## Ba3In4Sn4 (space group Immm)
DFT-r2SCAN results
absorption cross section per unit volume of a small sphere in water from 400 to 700 nm: 14 μm²/μm³
absorption cross section per unit volume of a small sphere in water from 700 to 1350 nm: 4.9 μm²/μm³

## YAgI4O12 (space group Cc)
r2SCAN+rVV10 results
formation energy: -0.9 eV/atom

## Cu4OF6 (space group P1)
DFT-r2SCAN results
DOS effective mass md* of the conduction band: 8.4 m0
electron effective density of states (Nc) at 300 K: 6.1e+20 cm^-3
ΔE to next CB (same spin): 0.13 eV
energy distance to the bottom of the conduction band of opposite spin: 0.13 eV
valence-band hole effective mass: 17 m0
hole density-of-states effective mass: 11 m0

## GaVHfN (space group P-3m1)
DFT-r2SCAN results
avg. Bader charge (Hf): 1.50 e
avg. Bader charge (V): 1.24 e
avg. Bader charge (Ga): -0.88 e
avg. Bader charge (N): -1.86 e